Relaxed structures from a DFT study of an O vacancy holding one H in amorphous Sn-Zn oxide (Sn:Zn = 2:1)

They can include metastable forms and reference structures, such as a clean host or a free molecule. Learned potentials proposed many of the starting structures, and made any amorphous part.

A periodic cell (O95Sn38Zn19), relaxed in r2SCAN:
152
Lattice="12.4927 0 0 0 12.4927 0 0 0 12.4927" pbc="T T T"
Sn 4.117 3.788 0.047
O 4.034 5.809 0.032
O 1.618 10.408 0.043
O 0.321 0.99 0.143
O 11.52 3.589 0.113
O 8.202 7.143 0.141
Sn 3.811 9.821 0.11
O 9.309 1.746 0.185
O 8.425 4.17 0.233
O 2.887 2.033 0.255
O 10.799 9.226 0.257
Sn 0.93 2.873 0.386
O 5.843 3.014 0.414
O 10.523 6.098 0.406
O 5.271 8.289 0.387
Sn 7.759 11.629 0.444
O 0.748 7.345 0.455
O 1.621 4.726 0.907
Sn 2.586 6.885 0.975
O 8.116 9.713 1.103
Zn 12.203 10.337 1.138
Sn 9.829 7.776 1.318
Sn 9.86 3.349 1.434
O 11.044 11.952 1.387
O 3.091 8.662 1.847
O 5.135 10.401 1.851
O 2.398 12.38 1.89
O 3.81 3.498 2.193
O 8.238 12.318 2.213
Sn 3.55 1.482 2.349
Zn 5.1 8.498 2.364
O 10.848 1.973 2.549
O 1.288 2.448 2.481
O 11.393 7.731 2.62
O 8.196 2.895 2.672
O 5.446 0.706 2.774
O 9.9 4.853 2.799
O 8.608 7.719 2.892
O 0.476 10.272 2.907
Sn 2.043 4.364 2.993
O 2.756 6.219 2.961
Zn 8.287 9.652 3.102
Sn 10.182 12.405 3.147
Zn 7.34 1.278 3.224
O 0.056 4.465 3.519
Zn 2.127 9.197 3.453
O 10.055 10.378 3.471
Zn 11.257 6.004 3.635
Sn 5.213 11.318 3.584
Zn 1.389 11.962 3.591
Sn 12.243 2.435 3.946
O 5.403 7.567 3.907
Zn 7.215 7 3.998
Sn 11.601 9.169 4.062
O 11.993 0.304 4.19
O 3.009 0.845 4.173
Sn 8.684 4.093 4.216
O 6.791 10.123 4.202
O 3.553 10.322 4.294
O 8.892 0.653 4.525
O 7.015 5.15 4.582
Zn 4.006 6.594 4.649
O 2.676 3.769 4.829
O 0.921 8.565 4.843
O 11.048 7.452 5.184
O 10.745 2.759 5.354
O 7.723 2.847 5.49
O 9.83 5.179 5.498
O 5.329 11.886 5.493
O 0.888 1.94 5.607
O 8.053 7.96 5.56
O 1.51 11.48 5.633
Sn 3.008 1.93 5.848
O 5.038 2.307 5.756
O 11.491 10.255 5.791
Zn 0.405 6.96 5.881
Sn 6.028 4.027 5.998
O 2.569 6.85 6.042
O 0.49 5.036 6.148
O 4.507 5.273 6.054
Sn 6.992 9.556 6.155
Sn 3.543 10.982 6.22
Sn 0.046 0.194 6.331
Sn 9.138 1.553 6.341
Sn 9.557 6.97 6.489
Zn 5.951 0.812 6.608
Sn 2.493 4.819 6.613
Zn 0.742 9.737 6.662
O 8.434 10.781 6.736
Sn 11.246 4.155 6.827
O 10.6 0.24 6.921
O 5.101 9.732 6.937
O 3.529 0.33 7.105
O 2.551 9.626 7.392
Sn 10.326 10.47 7.385
O 7.634 0.866 7.486
O 2.878 3.064 7.572
O 9.479 3.203 7.62
O 10.921 5.957 7.699
O 8.22 6.085 7.79
O 0.558 7.824 7.836
Sn 2.574 7.634 7.911
O 10.093 8.45 7.88
O 0.907 0.865 8.047
O 6.351 3.867 7.954
O 7.056 8.693 8.07
O 12.245 10.998 8.076
O 12.254 3.388 8.323
O 2.364 5.65 8.47
Zn 7.991 11.755 8.542
Sn 8.169 4.194 8.832
Zn 2.82 0.901 8.861
O 4.158 7.725 9.03
Sn 5.362 9.376 9.005
O 6.246 11.26 9.111
Sn 11.588 7.147 9.166
O 9.736 11.086 9.188
Sn 8.011 7.475 9.321
Zn 5.374 2.885 9.445
Sn 12.474 12.419 9.521
Zn 2.357 4.096 9.616
O 4.573 1.116 9.732
O 7.286 2.782 10.058
O 9.81 6.955 10.138
Sn 11.691 3.543 10.178
O 7.531 5.619 10.238
O 9.767 4.127 10.256
O 11.943 8.791 10.292
O 1.817 0.052 10.365
O 11.28 1.431 10.356
O 12.259 5.62 10.372
O 6.213 7.965 10.416
O 4.214 10.257 10.428
O 4.06 3.877 10.531
O 8.484 9.097 10.633
Sn 5.311 12.051 10.743
O 1.097 3.256 10.86
Sn 10.283 9.979 10.883
Zn 4.475 7.083 10.996
O 11.805 11.391 11.14
Sn 9.107 5.641 11.542
Zn 0.943 8.755 11.569
O 2.906 8.141 11.691
O 9.31 11.658 11.711
O 6.787 0.609 11.889
O 6.394 10.636 11.855
Sn 7.483 2.508 11.981
Sn 7.077 8.728 12.128
Sn 10.833 0.472 12.153
Zn 12.338 5.792 12.338
O 3.995 11.902 12.329
Sn 2.035 12.406 12.354

A periodic cell (HO94Sn38Zn19, charge +1), relaxed in r2SCAN:
152
Lattice="12.4927 0 0 0 12.4927 0 0 0 12.4927" pbc="T T T"
Sn 4.048 3.909 0.101
O 4.144 5.934 0.075
O 0.293 0.985 0.162
O 9.331 1.799 0.176
O 11.57 3.701 0.186
O 8.08 7.144 0.164
O 10.775 9.195 0.234
O 2.899 1.979 0.254
O 5.767 3.071 0.348
O 8.398 4.185 0.254
Sn 0.93 2.854 0.382
O 10.436 6.168 0.375
O 5.179 8.526 0.367
O 0.763 7.248 0.5
Sn 7.66 11.593 0.573
O 1.887 4.601 0.806
Sn 2.647 6.952 0.996
O 8.138 9.644 1.112
Zn 12.104 10.313 1.139
Sn 9.72 7.811 1.339
Sn 9.865 3.377 1.439
O 11.047 11.964 1.411
O 3.079 8.824 1.779
O 2.385 12.36 1.92
O 3.86 3.536 2.227
O 8.271 12.38 2.25
Sn 3.534 1.539 2.252
O 5.822 10.577 2.299
Zn 5.097 8.796 2.392
O 1.367 2.413 2.499
O 5.474 0.903 2.631
O 10.854 2.005 2.571
O 11.353 7.768 2.576
O 8.184 2.967 2.674
O 9.916 4.899 2.772
O 2.587 6.286 2.95
O 0.431 10.238 2.872
Sn 2.088 4.371 2.97
O 8.621 7.665 2.988
Zn 8.192 9.645 3.162
Sn 10.168 12.398 3.165
Zn 7.381 1.337 3.267
O 5.189 7.257 3.421
Zn 2.108 9.202 3.42
O 0.096 4.447 3.45
O 10 10.367 3.493
Zn 1.258 11.93 3.508
Zn 11.308 6.014 3.557
Sn 5 11.707 3.651
Sn 12.277 2.436 3.936
Zn 7.011 7.135 3.911
O 3.355 0.675 4.136
Sn 11.574 9.135 4.064
O 11.986 0.281 4.175
Sn 8.634 4.229 4.171
O 3.631 10.35 4.366
O 6.95 9.112 4.548
O 8.922 0.702 4.551
Zn 3.988 6.581 4.633
O 7.047 5.315 4.702
O 2.734 3.729 4.789
O 0.95 8.59 4.831
O 11.164 7.353 5.145
O 6.049 11.781 5.353
O 1.064 1.804 5.462
O 10.952 2.616 5.495
O 7.783 2.93 5.48
O 9.928 5.071 5.481
H 8.419 7.777 5.591
O 1.437 11.456 5.582
O 5.145 2.272 5.7
Sn 3.128 1.89 5.753
Zn 0.493 6.889 5.79
O 11.425 10.159 5.823
Sn 6.071 4.038 6.021
O 4.513 5.243 6.041
O 0.553 4.959 6.138
O 2.581 6.805 6.051
Sn 6.811 10.009 6.236
Sn 0.031 0.224 6.31
Sn 3.284 10.887 6.285
Sn 9.163 1.583 6.361
Sn 9.608 6.895 6.436
Sn 2.538 4.733 6.618
Zn 5.956 0.781 6.662
Zn 0.582 9.6 6.75
Sn 11.293 4.123 6.845
O 8.457 10.873 6.814
O 10.611 0.218 6.944
O 3.719 0.246 6.962
O 4.947 9.965 7.046
Sn 10.31 10.466 7.444
O 7.653 0.929 7.533
O 2.954 2.938 7.5
O 2.394 9.556 7.452
O 9.505 3.197 7.657
O 10.919 5.922 7.692
O 8.217 6.052 7.764
O 0.517 7.741 7.835
Sn 2.522 7.564 7.933
O 10.066 8.426 7.913
O 6.961 8.69 7.918
O 0.974 0.799 8.014
O 6.328 3.856 7.979
O 12.228 10.979 8.106
O 12.296 3.364 8.351
O 2.393 5.584 8.463
Zn 8.029 11.879 8.655
Zn 2.841 0.999 8.789
Sn 8.152 4.186 8.845
O 4.138 7.723 8.991
Sn 5.346 9.388 9.005
Sn 11.52 7.141 9.165
Sn 7.999 7.5 9.222
O 9.731 11.125 9.239
O 6.284 11.267 9.156
Zn 5.331 2.953 9.527
Sn 12.491 12.418 9.534
O 4.561 1.133 9.723
Zn 2.243 4.222 9.767
O 7.253 2.791 10.095
O 9.751 6.936 10.126
Sn 11.645 3.535 10.175
O 7.473 5.646 10.203
O 9.736 4.136 10.286
O 11.873 8.789 10.28
O 4.15 10.313 10.337
O 1.831 0.099 10.369
O 11.271 1.424 10.36
O 12.258 5.618 10.355
O 6.173 7.983 10.371
O 3.99 3.979 10.575
O 8.435 9.09 10.587
Sn 5.316 12.088 10.77
O 1.044 3.22 10.868
Zn 4.449 6.99 10.889
Sn 10.221 9.995 10.907
O 11.763 11.4 11.15
Sn 9.005 5.671 11.546
O 2.802 8.042 11.569
Zn 0.78 8.657 11.61
O 6.394 10.66 11.844
O 9.236 11.638 11.804
O 6.748 0.622 11.98
Sn 7.445 2.524 12.025
Sn 7.025 8.743 12.092
Sn 10.78 0.452 12.161
Zn 12.232 5.804 12.325
Sn 3.62 9.755 12.306
O 1.567 10.386 12.422
O 3.979 11.808 12.372
Sn 2.013 12.401 12.361

A periodic cell (HO94Sn38Zn19, charge +1), relaxed in HSE06:
152
Lattice="12.4927 0 0 0 12.4927 0 0 0 12.4927" pbc="T T T"
O 0.303 0.981 0.149
Sn 4.044 3.9 0.116
O 4.131 5.922 0.079
O 8.077 7.165 0.143
O 9.343 1.807 0.172
O 11.577 3.704 0.23
O 8.419 4.183 0.245
O 10.75 9.2 0.227
O 2.892 1.963 0.259
O 5.779 3.094 0.322
Sn 0.929 2.844 0.379
O 10.416 6.182 0.372
O 5.184 8.552 0.35
O 0.775 7.217 0.484
Sn 7.707 11.614 0.547
O 1.913 4.563 0.804
Sn 2.648 6.942 0.99
O 8.142 9.667 1.092
Zn 12.003 10.32 1.196
Sn 9.701 7.819 1.329
Sn 9.866 3.377 1.448
O 11.028 12.007 1.412
O 3.071 8.802 1.771
O 2.375 12.358 1.915
Sn 3.519 1.518 2.248
O 3.857 3.5 2.224
O 8.274 12.379 2.24
Zn 5.079 8.78 2.38
O 5.836 10.543 2.365
O 1.354 2.407 2.493
O 5.45 0.877 2.625
O 10.841 2.02 2.595
O 11.323 7.787 2.572
O 8.183 2.979 2.675
O 9.912 4.886 2.786
O 2.6 6.25 2.922
O 0.411 10.234 2.88
Sn 2.092 4.347 2.959
O 8.591 7.685 2.952
Zn 7.375 1.341 3.231
Zn 8.177 9.662 3.157
Sn 10.164 12.412 3.176
O 5.192 7.269 3.445
Zn 2.09 9.197 3.409
O 0.111 4.44 3.456
Zn 11.306 6.016 3.538
O 10.014 10.381 3.481
Zn 1.235 11.931 3.51
Sn 4.993 11.698 3.659
Sn 12.276 2.443 3.935
Zn 7.013 7.133 3.924
O 3.358 0.683 4.133
Sn 11.563 9.125 4.075
O 11.977 0.293 4.174
Sn 8.63 4.226 4.178
O 3.61 10.375 4.376
O 8.925 0.717 4.548
Zn 3.994 6.544 4.628
O 7 9.096 4.598
O 7.044 5.298 4.707
O 2.727 3.728 4.781
O 0.933 8.582 4.824
O 11.162 7.333 5.133
O 6.045 11.77 5.349
O 1.069 1.797 5.441
O 10.968 2.621 5.506
O 7.789 2.934 5.486
O 9.911 5.061 5.496
H 8.442 7.772 5.596
O 1.411 11.453 5.601
Sn 3.131 1.893 5.743
O 5.147 2.28 5.702
Zn 0.487 6.89 5.811
O 11.403 10.12 5.834
Sn 6.075 4.036 6.029
O 4.508 5.216 6.04
O 0.552 4.955 6.149
O 2.583 6.79 6.056
Sn 0.036 0.249 6.308
Sn 6.806 10.01 6.253
Sn 3.272 10.892 6.286
Sn 9.186 1.595 6.354
Sn 9.618 6.891 6.442
Zn 6.018 0.802 6.601
Sn 2.532 4.726 6.613
Sn 11.289 4.132 6.843
Zn 0.581 9.613 6.756
O 8.453 10.852 6.836
O 3.675 0.244 6.947
O 10.623 0.217 6.917
O 4.952 9.999 7.062
O 2.405 9.536 7.423
Sn 10.311 10.461 7.447
O 7.688 0.927 7.513
O 2.943 2.936 7.47
O 9.504 3.209 7.654
O 10.933 5.934 7.683
O 8.235 6.062 7.782
Sn 2.529 7.553 7.924
O 0.532 7.738 7.861
O 10.081 8.425 7.912
O 6.952 8.686 7.927
O 0.955 0.797 8.017
O 6.348 3.86 7.976
O 12.215 10.978 8.118
O 12.273 3.368 8.345
O 2.41 5.578 8.453
Zn 8.03 11.877 8.65
Zn 2.852 0.963 8.785
Sn 8.159 4.198 8.844
O 4.127 7.747 8.992
Sn 5.348 9.393 9.006
Sn 11.51 7.149 9.164
Sn 7.996 7.505 9.229
O 9.736 11.115 9.234
O 6.298 11.254 9.186
Sn -0.001 12.415 9.533
Zn 5.339 2.944 9.551
O 4.576 1.11 9.731
Zn 2.247 4.235 9.783
O 7.266 2.814 10.101
O 9.742 6.935 10.118
Sn 11.638 3.543 10.159
O 7.481 5.653 10.2
O 9.74 4.146 10.286
O 12.232 5.622 10.345
O 11.859 8.777 10.296
O 4.172 10.309 10.346
O 1.822 0.096 10.369
O 11.286 1.428 10.361
O 6.18 7.999 10.371
O 3.975 3.946 10.599
O 8.447 9.091 10.587
Sn 5.329 12.083 10.783
O 1.016 3.248 10.878
Zn 4.462 7.014 10.907
Sn 10.228 9.998 10.895
O 11.76 11.407 11.141
Sn 8.999 5.68 11.543
O 2.811 8.037 11.579
Zn 0.782 8.665 11.626
O 9.263 11.651 11.789
O 6.412 10.685 11.863
O 6.773 0.635 11.975
Sn 7.457 2.536 12.022
Sn 10.794 0.466 12.148
Sn 7.031 8.769 12.086
Zn 12.209 5.793 12.318
Sn 3.616 9.754 12.293
O 1.603 10.387 12.398
O 3.98 11.799 12.364
Sn 2.019 12.395 12.357

A periodic cell (O95Sn38Zn19), relaxed in HSE06:
152
Lattice="12.4927 0 0 0 12.4927 0 0 0 12.4927" pbc="T T T"
O 4.05 5.812 0.041
O 1.616 10.408 0.044
O 0.321 0.99 0.129
Sn 4.09 3.791 0.075
O 8.187 7.167 0.128
Sn 3.786 9.811 0.114
O 9.326 1.765 0.177
O 11.54 3.632 0.174
O 8.441 4.169 0.234
O 2.88 2.018 0.261
O 10.783 9.239 0.256
Sn 0.929 2.862 0.39
O 5.838 3.048 0.379
O 10.489 6.128 0.403
O 0.761 7.272 0.438
O 5.269 8.317 0.359
Sn 7.787 11.645 0.44
O 1.731 4.66 0.893
Sn 2.592 6.856 0.971
O 8.115 9.73 1.096
Zn 12.17 10.357 1.162
Sn 9.803 7.801 1.31
Sn 9.862 3.351 1.446
O 11.037 11.986 1.387
O 3.07 8.633 1.837
O 5.089 10.383 1.866
O 2.386 12.384 1.883
O 3.828 3.446 2.208
O 8.254 12.323 2.206
Sn 3.558 1.45 2.344
Zn 5.078 8.475 2.343
O 1.27 2.445 2.478
O 10.837 1.99 2.573
O 11.361 7.754 2.612
O 8.193 2.908 2.675
O 5.437 0.67 2.771
O 9.901 4.84 2.816
O 2.766 6.18 2.939
O 8.582 7.742 2.87
O 0.462 10.27 2.92
Sn 2.064 4.33 2.986
Zn 8.291 9.678 3.107
Zn 7.344 1.277 3.201
Sn 10.192 12.42 3.156
O 0.081 4.466 3.513
Zn 2.115 9.197 3.45
O 10.069 10.396 3.472
Zn 11.268 6.008 3.603
Sn 5.203 11.291 3.588
Zn 1.369 11.975 3.596
Sn 12.246 2.448 3.948
O 5.395 7.549 3.885
Zn 7.208 7 3.998
Sn 11.593 9.161 4.069
O 11.989 0.32 4.189
O 3.004 0.858 4.165
Sn 8.67 4.101 4.218
O 6.787 10.125 4.228
O 3.54 10.325 4.304
O 8.907 0.671 4.521
O 7.008 5.142 4.592
Zn 4.016 6.555 4.638
O 2.677 3.77 4.825
O 0.904 8.55 4.837
O 11.037 7.429 5.168
O 10.771 2.763 5.374
O 7.74 2.857 5.498
O 9.806 5.165 5.517
O 5.291 11.907 5.469
O 0.901 1.937 5.587
O 8.051 7.945 5.571
O 1.488 11.487 5.641
Sn 3.023 1.933 5.835
O 5.052 2.313 5.752
O 11.476 10.213 5.802
Zn 0.395 6.96 5.904
Sn 6.034 4.025 6.012
O 2.575 6.834 6.046
O 4.507 5.251 6.054
O 0.491 5.03 6.157
Sn 7.007 9.539 6.169
Sn 3.54 10.989 6.215
Sn 0.057 0.225 6.335
Sn 9.168 1.568 6.332
Zn 6.01 0.818 6.534
Sn 9.561 6.964 6.49
Sn 2.489 4.811 6.61
Zn 0.747 9.75 6.654
O 8.447 10.749 6.748
Sn 11.24 4.168 6.824
O 10.616 0.242 6.898
O 5.131 9.781 6.949
O 3.483 0.323 7.086
O 7.669 0.852 7.448
O 2.567 9.61 7.354
Sn 10.338 10.463 7.392
O 2.878 3.06 7.535
O 9.478 3.211 7.627
O 10.935 5.971 7.684
O 8.242 6.089 7.808
Sn 2.583 7.628 7.896
O 0.575 7.818 7.862
O 10.107 8.444 7.871
O 6.367 3.865 7.958
O 0.89 0.872 8.058
O 7.048 8.671 8.07
O 12.239 11.005 8.083
O 12.228 3.391 8.315
O 2.385 5.649 8.458
Zn 7.996 11.754 8.531
Sn 8.174 4.198 8.836
Zn 2.831 0.874 8.863
O 4.147 7.756 9.025
Sn 5.371 9.383 9.004
Sn 11.573 7.157 9.159
O 9.742 11.072 9.184
O 6.274 11.243 9.151
Sn 8.009 7.473 9.326
Zn 5.372 2.884 9.486
Sn 12.473 12.42 9.523
O 4.589 1.088 9.742
Zn 2.344 4.143 9.656
O 7.292 2.802 10.074
O 9.798 6.947 10.13
Sn 11.679 3.548 10.157
O 7.535 5.622 10.235
O 9.768 4.136 10.267
O 12.238 5.622 10.346
O 11.922 8.779 10.307
O 1.806 0.048 10.371
O 11.29 1.437 10.361
O 6.225 7.98 10.411
O 4.243 10.249 10.439
O 4.029 3.851 10.564
O 8.496 9.095 10.635
Sn 5.321 12.039 10.762
O 1.06 3.282 10.873
Sn 10.285 9.985 10.88
Zn 4.487 7.114 11.012
O 11.794 11.402 11.13
Sn 9.088 5.652 11.546
Zn 0.931 8.735 11.591
O 2.898 8.14 11.703
O 9.322 11.669 11.707
O 6.798 0.623 11.91
O 6.415 10.662 11.875
Sn 7.485 2.521 11.99
Sn 10.836 0.48 12.145
Sn 7.078 8.755 12.118
Zn 12.286 5.771 12.313
O 3.981 11.876 12.323
Sn 2.033 12.401 12.354

A periodic cell (HO94Sn38Zn19, net moment 1 μB), relaxed in r2SCAN:
152
Lattice="12.4927 0 0 0 12.4927 0 0 0 12.4927" pbc="T T T"
O 1.604 10.419 0.027
O 0.303 1.012 0.141
Sn 4.089 3.826 0.107
O 4.088 5.848 0.089
Sn 3.772 9.844 0.118
O 9.321 1.777 0.176
O 11.542 3.67 0.168
O 8.137 7.152 0.216
O 2.882 2.034 0.273
O 8.404 4.187 0.251
O 10.776 9.237 0.265
Sn 0.927 2.883 0.411
O 5.815 3.017 0.423
O 10.465 6.15 0.403
O 5.25 8.339 0.398
Sn 7.759 11.651 0.428
O 0.739 7.285 0.46
O 1.779 4.668 0.905
Sn 2.584 6.874 0.996
O 8.114 9.721 1.099
Zn 12.184 10.338 1.142
Sn 9.858 3.369 1.436
Sn 9.773 7.813 1.353
O 11.047 11.966 1.378
O 4.988 10.457 1.847
O 3.05 8.652 1.859
O 2.37 12.377 1.881
O 3.85 3.47 2.249
O 8.257 12.334 2.194
Sn 3.552 1.463 2.322
Zn 5.062 8.568 2.376
O 1.31 2.427 2.502
O 10.845 1.994 2.563
O 11.365 7.741 2.602
O 8.191 2.914 2.675
O 5.468 0.722 2.771
O 9.885 4.891 2.78
O 0.473 10.257 2.903
Sn 2.079 4.34 3.014
O 2.736 6.211 2.991
O 8.615 7.792 3.032
Zn 8.292 9.762 3.08
Sn 10.192 12.422 3.14
Zn 7.359 1.28 3.235
O 0.076 4.452 3.5
Zn 2.129 9.185 3.469
O 10.075 10.394 3.467
Zn 11.286 5.99 3.618
Sn 5.141 11.379 3.59
Zn 1.382 11.94 3.586
O 5.353 7.543 3.864
Sn 12.257 2.428 3.954
Zn 7.153 7.03 3.954
O 6.722 10.166 4.045
Sn 11.612 9.152 4.06
O 11.997 0.288 4.177
O 3.116 0.752 4.165
Sn 8.672 4.128 4.203
O 3.551 10.314 4.34
O 8.889 0.661 4.519
O 7.046 5.218 4.643
Zn 3.985 6.576 4.665
O 2.697 3.74 4.843
O 0.938 8.563 4.855
O 11.12 7.393 5.152
O 10.824 2.666 5.425
O 7.738 2.873 5.484
O 9.913 5.091 5.476
O 0.948 1.879 5.561
H 7.497 8.161 5.567
O 1.488 11.459 5.636
O 5.461 11.722 5.588
O 5.075 2.262 5.735
Sn 3.042 1.897 5.81
O 11.459 10.205 5.798
Zn 0.451 6.921 5.866
Sn 6.035 4.003 6.011
O 4.51 5.242 6.054
O 2.577 6.821 6.078
Sn 6.804 9.737 6.081
O 0.52 4.993 6.164
Sn 0.024 0.183 6.317
Sn 9.128 1.549 6.347
Sn 3.48 10.94 6.27
Sn 9.566 6.924 6.445
Sn 2.51 4.771 6.65
Zn 5.888 0.765 6.691
Zn 0.678 9.698 6.704
O 8.387 10.777 6.693
Sn 11.263 4.124 6.84
O 10.573 0.201 6.905
O 4.976 9.674 7.001
O 3.574 0.305 7.085
O 2.468 9.617 7.447
Sn 10.277 10.464 7.376
O 7.62 0.863 7.49
O 2.913 2.991 7.554
O 9.474 3.188 7.64
O 10.896 5.934 7.692
O 8.18 6.067 7.776
O 0.542 7.784 7.837
Sn 2.558 7.623 7.94
O 10.098 8.442 7.903
O 0.899 0.856 8.019
O 6.332 3.851 7.967
O 7.039 8.735 8.064
O 12.206 10.997 8.077
O 12.267 3.373 8.343
O 2.374 5.627 8.49
Zn 7.961 11.748 8.541
Zn 2.802 1.007 8.821
Sn 8.155 4.194 8.842
Sn 5.352 9.361 9.037
Sn 11.549 7.155 9.149
O 4.13 7.715 9.073
O 6.202 11.276 9.094
O 9.689 11.069 9.18
Sn 8.001 7.498 9.282
Zn 5.339 2.924 9.481
Sn 12.473 12.425 9.508
O 4.559 1.14 9.711
Zn 2.311 4.208 9.752
O 7.259 2.806 10.079
O 9.778 6.95 10.133
Sn 11.665 3.551 10.179
O 7.503 5.641 10.233
O 1.809 0.102 10.348
O 9.746 4.138 10.286
O 12.248 5.625 10.348
O 11.93 8.777 10.309
O 11.273 1.44 10.35
O 6.204 7.966 10.428
O 4.205 10.258 10.452
O 4.03 3.912 10.586
O 8.478 9.087 10.655
Sn 5.285 12.073 10.735
O 1.064 3.273 10.891
Sn 10.276 9.977 10.88
Zn 4.47 7.093 11.03
O 11.795 11.4 11.124
Sn 9.047 5.673 11.557
Zn 0.928 8.728 11.585
O 2.882 8.138 11.714
O 9.306 11.67 11.699
O 6.78 0.629 11.885
O 6.392 10.662 11.852
Sn 7.463 2.529 11.999
Sn 10.825 0.478 12.141
Sn 7.053 8.746 12.127
Zn 12.25 5.817 12.304
O 3.973 11.941 12.312
Sn 2.015 12.423 12.336

A periodic cell (HO94Sn38Zn19, net moment 1 μB), relaxed in HSE06:
152
Lattice="12.4927 0 0 0 12.4927 0 0 0 12.4927" pbc="T T T"
O 4.004 5.806 0.044
O 1.606 10.427 0.043
O 0.31 1.017 0.133
Sn 4.106 3.793 0.068
Sn 3.763 9.834 0.121
O 9.317 1.766 0.185
O 11.513 3.638 0.171
O 8.427 4.173 0.244
O 8.143 7.158 0.191
O 2.865 2.058 0.263
O 10.77 9.248 0.257
Sn 0.913 2.892 0.403
O 5.848 3.054 0.394
O 10.458 6.159 0.42
O 5.25 8.32 0.39
Sn 7.798 11.648 0.433
O 0.731 7.31 0.457
O 1.641 4.711 0.937
Sn 2.557 6.863 0.984
O 8.145 9.71 1.09
Zn 12.158 10.359 1.161
Sn 9.761 7.839 1.329
O 11.031 11.996 1.385
Sn 9.849 3.357 1.45
O 4.953 10.422 1.845
O 3.033 8.627 1.852
O 2.357 12.41 1.879
O 3.806 3.484 2.199
O 8.256 12.324 2.199
Sn 3.517 1.488 2.334
Zn 5.023 8.537 2.368
O 1.274 2.454 2.488
O 10.833 2.002 2.58
O 11.321 7.761 2.61
O 5.409 0.717 2.744
O 8.19 2.91 2.692
O 9.881 4.855 2.815
O 0.447 10.27 2.919
Sn 2.043 4.351 3.001
O 2.751 6.195 2.964
O 8.582 7.791 2.978
Zn 8.275 9.768 3.09
Zn 7.33 1.273 3.189
Sn 10.19 12.43 3.156
O 0.064 4.46 3.536
Zn 2.102 9.2 3.46
O 10.072 10.404 3.468
Zn 11.263 6.005 3.609
Sn 5.121 11.359 3.559
Zn 1.355 11.971 3.592
Zn 7.142 6.904 3.779
O 5.388 7.536 3.864
Sn 12.244 2.443 3.957
Sn 11.591 9.151 4.067
O 6.733 10.23 4.087
O 11.982 0.319 4.188
O 3.015 0.851 4.159
Sn 8.7 4.08 4.241
O 3.517 10.325 4.323
O 8.895 0.68 4.515
O 7.063 5.175 4.622
Zn 3.993 6.559 4.639
O 2.678 3.774 4.829
O 0.902 8.547 4.836
O 11.082 7.389 5.159
O 10.78 2.723 5.397
O 7.734 2.865 5.514
O 9.865 5.113 5.526
O 5.267 11.893 5.47
O 0.903 1.927 5.585
O 1.46 11.484 5.637
O 5.052 2.317 5.741
H 8.301 7.798 5.657
Sn 3.019 1.936 5.829
O 11.445 10.177 5.804
Zn 0.416 6.942 5.903
Sn 6.038 4.026 6.02
O 4.519 5.255 6.044
O 2.578 6.831 6.063
Sn 6.857 9.558 6.1
O 0.505 5.011 6.179
Sn 3.494 10.999 6.239
Sn 0.038 0.221 6.34
Sn 9.156 1.554 6.342
Zn 5.995 0.807 6.515
Sn 9.597 6.917 6.493
Sn 2.501 4.808 6.626
Zn 0.707 9.733 6.659
O 8.402 10.675 6.74
Sn 11.26 4.136 6.843
O 10.592 0.215 6.887
O 3.45 0.339 7.084
O 5.058 9.91 7.075
O 7.65 0.824 7.432
O 2.509 9.599 7.353
Sn 10.304 10.439 7.387
O 2.889 3.055 7.537
O 9.48 3.185 7.643
O 10.931 5.939 7.707
O 8.24 6.053 7.814
Sn 2.562 7.633 7.917
O 0.556 7.794 7.87
O 10.126 8.42 7.892
O 6.365 3.857 7.963
O 6.986 8.597 8.044
O 0.864 0.88 8.054
O 12.213 11.011 8.071
O 12.239 3.39 8.351
O 2.393 5.647 8.471
Zn 7.97 11.719 8.505
Sn 8.175 4.191 8.846
Zn 2.817 0.899 8.863
Sn 5.362 9.381 9.045
O 4.114 7.767 9.059
Sn 11.55 7.162 9.168
O 9.72 11.051 9.18
O 6.304 11.213 9.236
Sn 7.981 7.46 9.321
Zn 5.368 2.873 9.471
Sn 12.453 12.424 9.516
O 4.589 1.081 9.728
Zn 2.339 4.159 9.682
O 7.288 2.795 10.074
O 9.771 6.95 10.141
Sn 11.666 3.565 10.185
O 7.516 5.622 10.25
O 9.752 4.144 10.285
O 11.908 8.785 10.312
O 1.785 0.071 10.364
O 11.278 1.447 10.365
O 12.215 5.637 10.371
O 6.203 7.972 10.436
O 4.234 10.251 10.485
O 4.037 3.848 10.561
O 8.473 9.085 10.654
Sn 5.313 12.051 10.786
O 1.054 3.308 10.894
Sn 10.268 9.982 10.879
Zn 4.453 7.12 11.029
O 11.783 11.408 11.125
Sn 9.066 5.666 11.565
Zn 0.917 8.748 11.594
O 2.876 8.148 11.722
O 9.319 11.676 11.697
O 6.797 0.626 11.914
O 6.389 10.665 11.939
Sn 7.484 2.521 11.988
Sn 10.832 0.489 12.143
Sn 7.05 8.752 12.131
Zn 12.259 5.806 12.339
O 3.957 11.927 12.318
Sn 2.012 12.42 12.346
